Simulation summary

a-InGaZnO$_4$, Ga atom (bonded to 5 O; 3.45 Å from the defect) at an O vacancy holding one H (charge -1; as H on metal; the missing O was bonded to 2 Ga and 1 Zn; nearest metals In at 2.0 Å, In at 2.1 Å, In at 2.4 Å, Ga at 2.8 Å and Ga at 3.5 Å) by r²SCAN (remark: such values missed their lab check; a learned potential made the glass; it may ionize in a larger cell; metals trap two of the electrons, and in HSE06 such forms are almost never as stable as charge +1) → ⁷¹Ga NMR quadrupolar coupling parameter C_Q -13.4 MHz, η (EFG) 0.40